Simulation summary

compound & space group & system & method & remark & result \\
\hline
amorphous InGaZnO4 & - & O atom (bonded to 1 In, 1 Ga and 1 Zn; 3.73 Å from the defect) at interstitial H (charge +1; as a hydroxyl; nearest metals Ga at 2.4 Å, Zn at 2.5 Å, Zn at 2.7 Å, Zn at 2.8 Å and Ga at 2.9 Å) & HSE06 on r²SCAN geometries & such values missed their lab check; a learned potential made the glass; includes a lasting rearrangement of the glass & quadrupole coupling C_Q of ¹⁷O 5.81 MHz \\
BN & No. 216 & interstitial Ru atom, in the lowest form on its migration path & DFT-r2SCAN & not checked against measurements & relaxation volume (charge +2, Fermi level at the valence band top) 22.9 Å³; relaxation volume (charge +2, Fermi level at the conduction band bottom) 24.0 Å³ \\
α-cristobalite SiO$_{2}$(101) with 4.9 single Si-OH groups per nm² & - & reaction O-GaEt2* → O-GaHEt* + CH2=CH2 (β-hydride elimination; following O-H* + GaEt3 → O-GaEt2* + C2H6; the grafted Ga is bonded to one O and one OH of the surface), 1.63 nm² cell & RPBE//r²SCAN+rVV10 & not checked against measurements & reaction energy (to the separated products) 1.11 eV; reaction energy (to the separated products, at the best site found) 0.83 eV; reaction energy (to the adsorbed products, before desorption) 1.11 eV; desorption energy of the gaseous product 0.00 eV \\
interstitial H in a stack of orthorhombic Hf0.5Zr0.5O2 between TiN(111) electrodes with 5.6 more O per nm² & - & 2.2 Å from the electrode's outer plane at interface 2, 6.3×10¹³ per cm² & DFT-PBEsol & one site in one model; the oxide holds a little charge at the Fermi level; only its sign was checked against measurements & shift of the electron barrier (positive if the effective work function rises) 0.08 eV \\
the reaction Si2H6(g) → 2 Si(s) + 3 H2(g) & - & - & RPBE//rev-vdW-DF2 & not checked against measurements & electronic reaction energy -0.12 eV; reaction free energy with each gas at 1 bar (200 °C) -1.10 eV; reaction free energy with each gas at 1 bar (300 °C) -1.28 eV; reaction free energy with each gas at 1 bar (400 °C) -1.46 eV \\
otherwise H-covered Ge(001) with a (2×1) reconstruction & - & reaction Cl* + H* → HCl(g) (recombinative desorption) with one atom from each of two neighbouring top atoms that aren't dimerised (GeH-Cl and GeH-H), 2.56 nm² cell & transition-state theory on rev-vdW-DF2//r²SCAN+rVV10 & r2SCAN+rVV10 missed its lab check on barriers; a lower path may exist & log10 of the rate constant of crossing the barrier in s⁻¹ (300 °C) -0.9; log10 of the rate constant of crossing the barrier in s⁻¹ (400 °C) 1.2; log10 of the rate constant of crossing the barrier in s⁻¹ (500 °C) 2.8 \\
antipolar Pbca phase of HfO$_{2}$ with 12.5% Ti substitution on the cation sublattice & - & stress-free, one quasi-random Hf28Ti4O64 cell & r²SCAN+rVV10 & - & mean Bader charge of Ti 2.36 e; mean Bader charge of Hf 2.73 e; mean Bader charge of O -1.34 e \\
amorphous silicon nitride with 20 at.% incorporated H (SiN:H, simulated as Si$_{44}$N$_{62}$H$_{26}$) & - & reaction Si-N + CH3OH → Si-OCH3 + H-N of one molecule with one Si-N bond, at one 1.76 Å bond picked as typical, with the attacked Si bonded to 4 N, and the leaving N to 3 Si at angles of 120° and 122° to the bond & transition-state theory on r²SCAN+rVV10 & not checked against measurements; the glass is a bond-switching model; other bonds change too; the highest of 2 saddles; rough, as the saddle's unstable mode wasn't resolved; the attacked bond doesn't fully break; includes a lasting rearrangement of the glass; a higher saddle may lie on the way; no tunnelling or back reaction & log10 of the rate per bond in s⁻¹ (in equilibrium with the gas at 1 bar, 400 °C) -22.3; log10 of the rate per bond in s⁻¹ (in equilibrium with the gas at 1 bar, 900 °C) -11.5 \\
gaseous InMe2(NC4H8) & - & name: dimethyl(pyrrolidino)indium & ωB97M-V without VV10//ωB97X-D3(BJ) & not checked against measurements & mean static electronic polarizability 17.9 Å³ \\
Mn_5 cluster on monolayer WSe$_{2}$ & - & lowest heaped or upright form & r²SCAN+rVV10 & - & shortest Mn-Mn distance within the cluster 2.59 Å; shortest distance to a surface Se atom 2.51 Å; net Bader charge on the cluster 1.11 e; net Hirshfeld spin moment on the cluster 3.4 μB; adhesion energy against the free cluster frozen in this shape (positive if bound) 1.88 eV \\
TiSi$_{2}$ & No. 63 & Co at the Si position, the 4c Si site whose nearest neighbor is Si at 2.51 Å & DFT-PBEsol & not checked against measurements & formation energy relative to that of Co's most stable site (extreme Ti-rich limit, where a native defect costs no energy) 0.00 eV; formation energy relative to that of Co's most stable site (extreme Si-rich limit, where a native defect costs no energy) 0.85 eV; formation energy relative to that of Co's most stable site (chemical potentials midway between their two extremes) 0.00 eV \\
the reaction Ta(CH3O)N* → Ta(CH3O)* + N* on N-terminated ε-TaN(10-11) & - & - & r²SCAN+rVV10//rev-vdW-DF2 & the same calculation in rev-vdW-DF2 missed its lab check; the saddle has no imaginary mode on a rigid slab & activation barrier from the adsorbed reactant 1.43 eV \\
rearranged bare β-Ga$_{2}$O$_{3}$(010) after 2-for-1 replacement of oxygen by bromine (5.1 O replaced per nm²) & - & reaction O(surface) + Br2(g) → 2 Br(surface) + 1/2 O2(g), 1.37 nm² cell & rev-vdW-DF2//r²SCAN+rVV10 & not checked against measurements; a rebuilt layer, which a real surface needn't reach & mean reaction energy (from zero up to this coverage) -0.29 eV \\
HNMe2 adsorbed on fluorinated wurtzite ZnO(10-10), with 11.9 F per nm² & - & coverage 0.75 per nm², intact & r²SCAN+rVV10 & the surface is metastable, as it has a lower form; a bond of the surface opens & net Bader charge on the adsorbate 0.19 e; vacuum level shift on adsorption -1.34 eV \\
gas-phase reaction CH3C(CH2)NCH2 → CH3CCH + CH2NH & - & - & r²SCAN+rVV10//PBE0-D3(BJ) & not checked against measurements & reaction enthalpy at 298 K 163.1 kJ/mol \\
5-layer stack of MoS2 in AbA BcB CaC AcA BaB stacking & - & sites lettered from the bottom, anions in capitals & DFT (LDA) & not checked against measurements & mean electrostatic potential at layer 2's atoms minus layer 1's (from the bottom) -68.4 mV; mean electrostatic potential at layer 3's atoms minus layer 2's (from the bottom) -83.4 mV; mean electrostatic potential at layer 4's atoms minus layer 3's (from the bottom) 0.0 mV; mean electrostatic potential at layer 5's atoms minus layer 4's (from the bottom) 68.8 mV \\
gaseous MoOCl4 & - & name: tetrachlorooxomolybdenum & ωB97M-V//ωB97X-D3(BJ) & - & change in the cation's energy on relaxing from the neutral's geometry -0.95 eV; change in the anion's energy on relaxing from the neutral's geometry -0.28 eV \\
Ti-alloyed polar Pca2₁ Hf$_{0.5}$Zr$_{0.5}$O$_{2}$ with Ti on 6.25% of cation sites & - & stress-free, one quasi-random Hf15Zr15Ti2O64 cell & DFT-PBEsol & - & mean static permittivity (at fixed strain) 26.6; static permittivity along the long axis a (at fixed strain) 23.2; static permittivity along b (at fixed strain) 29.6; static permittivity along the polar axis c (at fixed strain) 27.2 \\
rhodium cluster (5 atoms) on α-phase Al$_{2}$O$_{3}$(0001) (fluorinated, 15.3 μ-F per nm²) & - & lowest form found, unreacted with the surface & r²SCAN+rVV10 & this method missed its lab check & binding energy per atom against isolated adatoms (positive if bound) 2.56 eV; energy to detach one atom as an isolated adatom 3.67 eV; energy per atom relative to the bulk metal 3.03 eV; binding energy per atom against free atoms (positive if bound) 2.76 eV; energy to split into adsorbed clusters of 3 and 2 atoms 4.78 eV \\
the gas-phase reaction Al(NEtMe)3 + H2S → Al(NEtMe)2(SH) + HNEtMe & - & - & ωB97M-V//PBE0-D3(BJ) & not checked against measurements & reaction enthalpy at 298 K -30.3 kJ/mol; Gibbs energy of reaction at 298 K and 1 bar -40 kJ/mol; Gibbs energy of reaction at 500 K and 1 bar -48 kJ/mol; Gibbs energy of reaction at 700 K and 1 bar -57 kJ/mol \\
clean Cu(111) & - & ordered monolayer of the alcohol C12H26O (R-OH → RO* + ½ H2, R = dodecyl) & optB88-vdW on rev-vdW-DF2 geometries & not checked against measurements; a small difference, which magnifies errors & reaction energy per added molecule (on going from 3.64 to 4.55 per nm², negative if favourable) -1.7 eV; reaction energy per added molecule (on going from 4.55 to 5.21 per nm², negative if favourable) -0.8 eV \\
decomposition of surface-bound RhCl$_{2}$ to surface-bound RhCl and Cl on Rh(111) with 15.9 coadsorbed Si atoms per nm² & - & 1.01 nm² cell & r²SCAN+rVV10//rev-vdW-DF2 & this method puts whole depositions too far uphill; a bond is so stretched that an adsorbate may be little more than its pieces; the slab's lower magnetic state isn't used & reaction energy (each species adsorbed separately) 0.04 eV \\
the reaction W(CH3)2(CH)* → W(CH3)2* + CH* on W(110) & - & - & RPBE//rev-vdW-DF2 & the saddle has no imaginary mode on a rigid slab; the barrier may be too low, as DFT didn't follow the whole path & activation barrier from the adsorbed reactant 0.51 eV \\
otherwise H-covered Si(001) with a (2×1) reconstruction & - & reaction AsH3(g) → AsH2* + H* (dissociative adsorption; AsH2 goes to the Si atom and H to the Ge atom) at the two atoms of one dimer (bare Si and bare Ge), 2.36 nm² cell & rev-vdW-DF2//r²SCAN+rVV10 & not checked against measurements & adsorption energy before reaction (negative if bound) -0.77 eV; reaction energy (from the separated reactants to the product) -1.96 eV \\
(2×1)-O/Mo(110) with 1/2 ML of O at 3-fold sites & - & reaction aniline → NHPh* + H* (by N-H scission, with the H going to the surface's O), 1.12 nm² cell & optB88-vdW//r²SCAN+rVV10 & r2SCAN+rVV10 missed its lab check on barriers & activation barrier (from the adsorbed state) 0.87 eV; transition-state energy (relative to the separated reactants) -0.48 eV \\
the gas-phase reaction Sr(NMe2)2 → SrH(NMe2) + MeN=CH2 & - & - & transition-state theory on r²SCAN-D4//PBE0-D3(BJ) & not checked against measurements; the saddle lies below the separated products & log10 of the high-pressure rate constant in s⁻¹ (200 °C) 0.4; log10 of the high-pressure rate constant in s⁻¹ (300 °C) 3.7; log10 of the high-pressure rate constant in s⁻¹ (400 °C) 6.1 \\
free pair of neutral antimony and gold atoms & - & lowest electronic state found, head-on collision, by centre-of-mass energy & scalar-relativistic LDA & not checked against measurements & distance of closest approach (at 1 eV) 1.930 Å; distance of closest approach (at 3 eV) 1.863 Å; distance of closest approach (at 10 eV) 1.716 Å; distance of closest approach (at 30 eV) 1.521 Å; distance of closest approach (at 100 eV) 1.267 Å; distance of closest approach (at 300 eV) 1.019 Å \\
added Ta atom in a-TiSi & - & relaxed from the largest voids, mean over sites & DFT-r2SCAN & a learned potential made the glass & Bader charge of Ta (at the easiest hop's saddle) 0.48 e; Bader volume of Ta (at the easiest hop's saddle) 17.2 Å³; magnetic moment of Ta (at the easiest hop's saddle) 0.0 μB; distance from Ta to its nearest atom (at the easiest hop's saddle) 2.48 Å \\
Sn(NMe2)4 adsorbed on hydroxylated hexagonal La2O3(0001), with 10.0 OH per nm² & - & coverage 0.83 per nm², intact & r²SCAN+rVV10 & one of several forms of this termination; the surface is metastable, as it has a lower form; a bond of the surface opens & net Bader charge on the adsorbate -0.12 e; vacuum level shift on adsorption 0.88 eV \\
gaseous SiMe(OH) & - & name: hydroxo(methyl)silicon & ωB97M-V without VV10//ωB97X-D3(BJ) & - & dipole moment 0.41 D \\
gaseous HfH3⁻ & - & singlet, anion of: hafnium trihydride & ωB97X-D3(BJ) & a ground state's spin is unsure & harmonic wavenumber (mode 1 of 6 in ascending order) 149 cm-1; harmonic wavenumber (mode 2 of 6 in ascending order) 182 cm-1; harmonic wavenumber (mode 3 of 6 in ascending order) 238 cm-1; harmonic wavenumber (mode 4 of 6 in ascending order) 1352 cm-1; harmonic wavenumber (mode 5 of 6 in ascending order) 1355 cm-1; harmonic wavenumber (mode 6 of 6 in ascending order) 1546 cm-1 \\
interstitial Y atom in OSG (SiCOH) with two methyl groups per three Si atoms & - & charge +2, Fermi level at mid-gap, mean over cells' lowest sites & HSE06 on r²SCAN geometries & not checked against measurements; the glass is a bond-switching model & solution energy (against a free Y atom) -3.38 eV \\